First-principles data

[r2SCAN] Sn2GeSi (P-4m2) (remark: doubtful: the gap is so narrow that the bands may be inverted): mean electron mass = 0.02 electron masses
[r2SCAN] BeHgZn2S4 (I-42m): mean electron mass = 0.23 electron masses
[PBEsol] RbKTe (P4/nmm): mean electron mass = 0.25 electron masses
[PBEsol] Sr3SeO6 (R-3): mean electron mass = 0.54 electron masses
[BEEF-vdW] KRbH2I4 (I422): mean electron mass = 0.33 electron masses
[r2SCAN+D3(BJ)] SiBiTe3 (R-3): mean electron mass = 0.15 electron masses
[optB88-vdW] KAlSe2 (I4/mcm): mean electron mass = 0.23 electron masses
[optPBE-vdW] LiCdP (P63mc): mean electron mass = 0.04 electron masses
[PBEsol] CdZn3SeTe3 (R3m): mean electron mass = 0.08 electron masses
[OFR2] CsRbLi2Se2 (P4mm): mean electron mass = 0.29 electron masses
[mBJ] ZnInGaSnN4 (Pm): mean electron mass = 0.12 electron masses
[HSE06] Ca3MoO6 (R3): mean electron mass = 2.45 electron masses
[rVV10] NbVO5 (P21/m) (remark: doubtful): mean electron mass = 1.15 electron masses
[HLE16] BaAg2SiTe2SSe (Cm): mean electron mass = 0.27 electron masses
[PBEsol] Cs2SrMnI2Br4 (I4/mmm) (remark: doubtful): mean electron mass = 1.74 electron masses
[r2SCAN] Na2ZnGeSe4 (Pc): mean electron mass = 0.30 electron masses
[LDA] CdZn2S3 (I-4m2): mean electron mass = 0.14 electron masses
[HLE16] LuTaO4 (lutetium tantalate) (Cmc21): mean electron mass = 1.62 electron masses
[PBEsol] CdPbTeO6 (P312): mean electron mass = 0.18 electron masses
[r2SCAN] Mg2ScAl3O8 (R-3m): mean electron mass = 0.50 electron masses
[PBEsol] FrLaO2 (P63/mmc): mean electron mass = 0.47 electron masses
[PBEsol] RbMgSbCl6 (P312): mean electron mass = 1.25 electron masses
[TASK] Rb2MgSiTe4 (I-42m): mean electron mass = 0.54 electron masses
[TASK] Be4SO3 (Cm): mean electron mass = 0.53 electron masses
[r2SCAN+D4] Ag3SbS2Se2 (C2) (remark: doubtful: the gap is so narrow that the bands may be inverted): mean electron mass = 0.06 electron masses
[SG4] Li2PbSe3 (Imm2): mean electron mass = 0.28 electron masses
[PBEsol] Na4Ta3NbO12 (Im-3m) (remark: doubtful): mean electron mass = 0.40 electron masses
[PBEsol] BaSeI (Immm): mean electron mass = 0.82 electron masses
[HISS] Cs4Ca2MgZnAs4 (I-42m): mean electron mass = 0.20 electron masses
[rev-vdW-DF2] Hf2SSe3 (Pm): mean electron mass = 0.47 electron masses
[PBEsol] Ga2Al2BN5 (R3m): mean electron mass = 0.43 electron masses
[r2SCAN+D3(BJ)] YFClI (R3m): mean electron mass = 0.94 electron masses